Simulation summary

PBEsol on HSE06 geometries predicts that interstitial Rh in 4H-SiC [P63mc] (4H polytype, charge 0, spin 1/2, about C1 symmetry, nucleus: C with 3 Si at 1.77 to 1.97 Å and 1 Rh at 1.96 Å, with the most spin) has a ¹³C Fermi contact term a of 45.1 MHz, a dipolar part of the ¹³C hyperfine interaction, (A∥ − A_iso)/2 of 32.0 MHz and a spin-up minus spin-down electron count in the atom's Voronoi cell of 0.347 electrons.